Calculated properties

Within DFT-PBEsol, Ga2In2P3Sb [Pm, No. 6] is found to have a mean density of states in a window of roughly ±0.2 eV centred on E_F of 0.017 states/eV per atom.

TiCoNi2Al2 [Amm2] was studied in DFT (r2SCAN), where its unit-cell edge length a equals 4.058 angstrom, its b equals 4.049 angstrom, its c equals 9.006 angstrom, its density equals 6.242 g/cm3, its average distance from each atom to its closest neighbor equals 2.419 angstrom and its minimum first-shell distance around Ti equals 2.455 angstrom.

Al2B2SbP3 [Fmm2] was studied in hybrid DFT (HSE06), where its theoretical minimum direct band gap equals 0.613 eV.

Within rVV10, SnSi4C3Ge2 [P3m1, No. 156] is found to have a cell volume per atom of 15.4 Å^3/atom.

Within PBE+D3, bromine trifluoride [Cmc21, No. 36] (+1% biaxial strain in the (001) plane, other dimensions held) is found to have a harmonic mean of the directional hole effective masses of 2.161 m₀.

Within rSCAN, a sheet of ZrS2 is found to have an electron affinity of 5.34 eV.

Within PBEsol+D3(BJ), SnGeSiSe6 [P2, No. 3] (-0.8% biaxial strain in the (100) plane) (remark: doubtful: the gap is so narrow that the bands may be inverted) is found to have an electron effective mass of 0.08 m₀.

Within optB88-vdW, Mo2TiWSe8 [Pmm2, No. 25] is found to have a mean density of states in a window of roughly ±0.4 eV centred on E_F of 0.355 states/eV per atom.

Mg3Cd4SeTe6 [Cm] (+1% biaxial strain in the (001) plane) was studied in PBEsol+D3, where its cell volume per atom equals 31.9 Å^3/atom.

NiCo3Fe4 [P4/mmm, No. 123] (+2.25% shear strain between [100] and [001]) was studied in DFT-PBEsol, where its average distance from each atom to its closest neighbor equals 2.404 angstrom, its minimum first-shell distance around Co equals 2.396 angstrom and its first-shell Co bond distance (max.) equals 2.449 angstrom.

CuTlSe2 [I-42d] (-0.75% biaxial strain in the (110) plane) was studied in PET-OMAD-S (machine-learned potential), where its energy relative to the unstrained structure equals 0.770 meV/atom and its average in-plane normal stress (+ tensile, − compressive) equals -0.665 GPa.

SnSi5 [Imm2, No. 44] was studied in DFT-PBEsol, where its cell volume per atom equals 22.1 Å^3/atom.

BiTi8O7 [Cmmm, No. 65] (+1.2% biaxial strain in the (001) plane) was studied in MACE-MPA-0 (machine-learned potential), where its energy relative to the unstrained structure equals 1.973 meV/atom and its average in-plane normal stress (+ tensile, − compressive) equals 2.054 GPa.

MnPd2Ni [Pmm2] was studied in PET-OMat-S (machine-learned potential), where its min. optical phonon freq. at Γ (imag. as negative) equals 115.7 cm⁻¹.

GaCu2ScO4 [P-3m1, No. 164] (at 3 GPa) was studied in GW (G0W0@PBE), where its theoretical minimum direct band gap equals 2.998 eV.

Within PET-OMat-S (machine-learned potential), Al2Ga3In3P8 [P3m1, No. 156] is found to have a min. optical phonon freq. at Γ (imag. as negative) of 32.87 cm⁻¹.

hafnium silicate [P-6m2, No. 187] was studied in DFT (r2SCAN) (remark: doubtful), where its theoretical band gap equals 5.32 eV. When HfSiO4 (amorphous) is measured, the band gap is 6.0 eV.

Within DFT (LDA), In2Ga2Al3P7 [I-4m2] (-1% uniaxial strain along [001]) is found to have an electron effective mass of 0.33 m₀.

W2C [Pbcn] (+1.6% uniaxial strain along [001]) was studied in DFT (LDA), where its mean density of states in a window of roughly ±0.4 eV centred on E_F equals 0.471 states/eV per atom.

Nb2Zr2HfN5 [R3m, No. 160] was studied in optB86b-vdW, where its mean density of states in a window of roughly ±0.2 eV centred on E_F equals 0.356 states/eV per atom.

Within DFT-PBE, a sheet of gallium(II) sulfide is found to have an electron affinity of 3.82 eV.

Hf2SrCaO6 [P4/mmm, No. 123] (at 3 GPa) was studied in DFT-PBE, where its theoretical band gap equals 3.74 eV.

TiZrSr2O6 [I4/m, No. 87] (-3% biaxial strain in the (110) plane) was studied in DFT-PBE (remark: doubtful: the result may have an error that comes from the set-up or the analysis), where its electron effective mass equals 0.75 m₀.

Al4In3P3As4 [R3m, No. 160] (+0.8% biaxial strain in the (0001) plane) was studied in DFT-PBEsol, where its out-of-plane strain normal to (0001) equals -0.452 %.